DFT results

r2SCAN gives monoclinic Zr<sub>4</sub>Zn<sub>2</sub>O (C2/m, monoclinic) an electrical resistivity due to phonon scattering at 300 K in the direction of highest conductivity (r²SCAN plus any spin-orbit coupling correction) of 49.44 μΩ cm.
r2SCAN predicts that Ti2GaC MAX phase (P63/mmc) has an electrical resistivity due to phonon scattering at 300 K in the direction of highest conductivity (r²SCAN plus any spin-orbit coupling correction) of 10.80 μΩ cm.
r2SCAN gives hexagonal Zr<sub>4</sub>SiC<sub>3</sub> (P6<sub>3</sub>/mmc, hexagonal) an electrical resistivity due to phonon scattering at 300 K in the direction of highest conductivity (r²SCAN plus any spin-orbit coupling correction) of 28.22 μΩ cm.
r2SCAN gives rhombohedral Li<sub>3</sub>MgZn (R3m, rhombohedral) (spin-orbit: if heavy) an electrical resistivity due to phonon scattering at 300 K in the direction of highest conductivity (r²SCAN plus any spin-orbit coupling correction) of 14.18 μΩ cm, a r2SCAN electrical resistivity anisotropy ratio (max/min, including any SOC correction) of 1.10, an electrical resistivity due to phonon scattering at 77 K in the Ziman approximation, using r2SCAN with any correction for spin-orbit interaction of 2.42 μΩ cm, a temperature coefficient of the phonon-limited resistivity at 300 K (r2SCAN, with any spin-orbit correction) of 0.369 % per K, an electron transport relaxation time τ<sub>tr</sub> at 300 K (Drude model, r2SCAN, incl. any SOC correction) of 8.2 fs and a bare plasma frequency from the r2SCAN functional, after any correction for spin-orbit effects of 6.38 eV.
r2SCAN gives orthorhombic scandium monogermanide (ScGe) (Cmcm, orthorhombic) an electrical resistivity due to phonon scattering at 300 K in the direction of highest conductivity (r²SCAN plus any spin-orbit coupling correction) of 10.93 μΩ cm.
r2SCAN predicts that monoclinic TiNb<sub>5</sub> (C2/m, monoclinic) (spin-orbit: if heavy) has an electrical resistivity due to phonon scattering at 300 K in the direction of highest conductivity (r²SCAN plus any spin-orbit coupling correction) of 52.98 μΩ cm, a r2SCAN electrical resistivity anisotropy ratio (max/min, including any SOC correction) of 1.39, a Ziman resistivity ρ<sub>e</sub>-ph at T = 77 K of 10.70 μΩ cm, a temperature coefficient of the phonon-limited resistivity at 300 K (r2SCAN, with any spin-orbit correction) of 0.355 % per K, an electron transport relaxation time τ<sub>tr</sub> at 300 K (Drude model, r2SCAN, incl. any SOC correction) of 2.7 fs and a bare plasma frequency from the r2SCAN functional, after any correction for spin-orbit effects of 5.40 eV.
r2SCAN predicts that hexagonal niobium monosulfide (NbS) (P-6m2, hexagonal) has an electrical resistivity due to phonon scattering at 300 K in the direction of highest conductivity (r²SCAN plus any spin-orbit coupling correction) of 12.98 μΩ cm.
r2SCAN predicts that orthorhombic YNiSi<sub>2</sub> (Cmcm, orthorhombic) has an electrical resistivity due to phonon scattering at 300 K in the direction of highest conductivity (r²SCAN plus any spin-orbit coupling correction) of 14.66 μΩ cm.
r2SCAN gives A15 Mo<sub>3</sub>Al (Pm-3n, cubic) an electrical resistivity due to phonon scattering at 300 K in the direction of highest conductivity (r²SCAN plus any spin-orbit coupling correction) of 21.40 μΩ cm.
r2SCAN predicts that trigonal Zr<sub>3</sub>Tc<sub>2</sub>Pd (P-3m1, trigonal) (spin-orbit: if heavy) has an electrical resistivity due to phonon scattering at 300 K in the direction of highest conductivity (r²SCAN plus any spin-orbit coupling correction) of 19.12 μΩ cm, a r2SCAN electrical resistivity anisotropy ratio (max/min, including any SOC correction) of 1.11, an electrical resistivity due to phonon scattering at 77 K in the Ziman approximation, using r2SCAN with any correction for spin-orbit interaction of 2.86 μΩ cm, a relative temperature coefficient of the electron-phonon resistivity, d(ln ρ)/dT, at 300 K of 0.364 % per K, an electron transport relaxation time τ<sub>tr</sub> at 300 K (Drude model, r2SCAN, incl. any SOC correction) of 17.0 fs and a bare plasma frequency from the r2SCAN functional, after any correction for spin-orbit effects of 3.82 eV.
r2SCAN gives orthorhombic BaPd<sub>2</sub>Al (Pmmn, orthorhombic) an electrical resistivity due to phonon scattering at 300 K in the direction of highest conductivity (r²SCAN plus any spin-orbit coupling correction) of 10.30 μΩ cm.
r2SCAN gives YNi2Ge3 (I4/mmm) an electrical resistivity due to phonon scattering at 300 K in the direction of highest conductivity (r²SCAN plus any spin-orbit coupling correction) of 26.95 μΩ cm.
r2SCAN gives rhombohedral BaSrCuSi (R3m, rhombohedral) an electrical resistivity due to phonon scattering at 300 K in the direction of highest conductivity (r²SCAN plus any spin-orbit coupling correction) of 33.73 μΩ cm.
r2SCAN predicts that orthorhombic Sc<sub>4</sub>S<sub>3</sub> (Cmmm, orthorhombic) has an electrical resistivity due to phonon scattering at 300 K in the direction of highest conductivity (r²SCAN plus any spin-orbit coupling correction) of 38.34 μΩ cm.
r2SCAN predicts that tetragonal ZrNbAl<sub>6</sub> (P4/mmm, tetragonal) has an electrical resistivity due to phonon scattering at 300 K in the direction of highest conductivity (r²SCAN plus any spin-orbit coupling correction) of 16.23 μΩ cm.
r2SCAN predicts that CrB-type SrGe (Cmcm) has an electrical resistivity due to phonon scattering at 300 K in the direction of highest conductivity (r²SCAN plus any spin-orbit coupling correction) of 22.13 μΩ cm.
r2SCAN predicts that trigonal YZr<sub>2</sub>N<sub>3</sub> (P-3m1, trigonal) (spin-orbit: if heavy) has an electrical resistivity due to phonon scattering at 300 K in the direction of highest conductivity (r²SCAN plus any spin-orbit coupling correction) of 18.15 μΩ cm, a r2SCAN electrical resistivity anisotropy ratio (max/min, including any SOC correction) of 1.18, an electrical resistivity due to phonon scattering at 77 K in the Ziman approximation, using r2SCAN with any correction for spin-orbit interaction of 1.54 μΩ cm, a temperature coefficient of the phonon-limited resistivity at 300 K (r2SCAN, with any spin-orbit correction) of 0.440 % per K, an electron transport relaxation time τ<sub>tr</sub> at 300 K (Drude model, r2SCAN, incl. any SOC correction) of 6.7 fs and a bare plasma frequency from the r2SCAN functional, after any correction for spin-orbit effects of 6.17 eV.
r2SCAN gives tetragonal Ti<sub>2</sub>MoIn (P4/mmm, tetragonal) an electrical resistivity due to phonon scattering at 300 K in the direction of highest conductivity (r²SCAN plus any spin-orbit coupling correction) of 33.70 μΩ cm.
r2SCAN predicts that orthorhombic Nb<sub>2</sub>BC (Cmcm, orthorhombic) has an electrical resistivity due to phonon scattering at 300 K in the direction of highest conductivity (r²SCAN plus any spin-orbit coupling correction) of 25.35 μΩ cm.
r2SCAN gives orthorhombic TiV<sub>2</sub>C<sub>2</sub> (Immm, orthorhombic) an electrical resistivity due to phonon scattering at 300 K in the direction of highest conductivity (r²SCAN plus any spin-orbit coupling correction) of 12.58 μΩ cm.
r2SCAN predicts that monoclinic Zr<sub>8</sub>O<sub>3</sub>N<sub>2</sub> (C2/m, monoclinic) has an electrical resistivity due to phonon scattering at 300 K in the direction of highest conductivity (r²SCAN plus any spin-orbit coupling correction) of 83.78 μΩ cm.
r2SCAN gives orthorhombic Nb<sub>2</sub>CuSi<sub>2</sub> (Immm, orthorhombic) an electrical resistivity due to phonon scattering at 300 K in the direction of highest conductivity (r²SCAN plus any spin-orbit coupling correction) of 20.23 μΩ cm.
r2SCAN gives rhombohedral ZrNb<sub>3</sub>C<sub>4</sub> (R-3m, rhombohedral) an electrical resistivity due to phonon scattering at 300 K in the direction of highest conductivity (r²SCAN plus any spin-orbit coupling correction) of 34.57 μΩ cm.
r2SCAN predicts that cubic La<sub>3</sub>GaO (Pm-3m, cubic) has an electrical resistivity due to phonon scattering at 300 K in the direction of highest conductivity (r²SCAN plus any spin-orbit coupling correction) of 29.34 μΩ cm.
r2SCAN predicts that rhombohedral Pd<sub>3</sub>Ag<sub>4</sub> (R-3m, rhombohedral) (spin-orbit: if heavy) has an electrical resistivity due to phonon scattering at 300 K in the direction of highest conductivity (r²SCAN plus any spin-orbit coupling correction) of 3.02 μΩ cm, a r2SCAN electrical resistivity anisotropy ratio (max/min, including any SOC correction) of 1.04, an electrical resistivity due to phonon scattering at 77 K in the Ziman approximation, using r2SCAN with any correction for spin-orbit interaction of 0.54 μΩ cm, a temperature coefficient of the phonon-limited resistivity at 300 K (r2SCAN, with any spin-orbit correction) of 0.353 % per K, an electron transport relaxation time τ<sub>tr</sub> at 300 K (Drude model, r2SCAN, incl. any SOC correction) of 40.5 fs and a Drude plasma frequency calculated with r2SCAN of 6.25 eV.
r2SCAN gives orthorhombic Y<sub>3</sub>Ge<sub>5</sub> an electrical resistivity due to phonon scattering at 300 K in the direction of highest conductivity (r²SCAN plus any spin-orbit coupling correction) of 67.95 μΩ cm.
r2SCAN gives hexagonal AlTi<sub>3</sub>N<sub>2</sub> (P6<sub>3</sub>/mmc, hexagonal) (spin-orbit: if heavy) an electrical resistivity due to phonon scattering at 300 K in the direction of highest conductivity (r²SCAN plus any spin-orbit coupling correction) of 61.36 μΩ cm, a r2SCAN electrical resistivity anisotropy ratio (max/min, including any SOC correction) of 1.19, an electrical resistivity due to phonon scattering at 77 K in the Ziman approximation, using r2SCAN with any correction for spin-orbit interaction of 3.70 μΩ cm, a temperature coefficient of the phonon-limited resistivity at 300 K (r2SCAN, with any spin-orbit correction) of 0.474 % per K, an electron transport relaxation time τ<sub>tr</sub> at 300 K (Drude model, r2SCAN, incl. any SOC correction) of 10.2 fs and a bare plasma frequency from the r2SCAN functional, after any correction for spin-orbit effects of 2.72 eV.
r2SCAN predicts that hexagonal PrRu3B2 (P6/mmm) has an electrical resistivity due to phonon scattering at 300 K in the direction of highest conductivity (r²SCAN plus any spin-orbit coupling correction) of 25.16 μΩ cm.
r2SCAN gives hexagonal CaPd<sub>2</sub>Al (P6<sub>3</sub>/mmc, hexagonal) an electrical resistivity due to phonon scattering at 300 K in the direction of highest conductivity (r²SCAN plus any spin-orbit coupling correction) of 7.27 μΩ cm.
r2SCAN gives hexagonal nickel nitride (Ni<sub>3</sub>N) (P6<sub>3</sub>22, hexagonal) an electrical resistivity due to phonon scattering at 300 K in the direction of highest conductivity (r²SCAN plus any spin-orbit coupling correction) of 17.17 μΩ cm.
r2SCAN predicts that La3AgO (Cmcm) has an electrical resistivity due to phonon scattering at 300 K in the direction of highest conductivity (r²SCAN plus any spin-orbit coupling correction) of 107.11 μΩ cm.
r2SCAN predicts that orthorhombic Sr<sub>3</sub>Cd<sub>11</sub> (Immm, orthorhombic) has an electrical resistivity due to phonon scattering at 300 K in the direction of highest conductivity (r²SCAN plus any spin-orbit coupling correction) of 25.13 μΩ cm.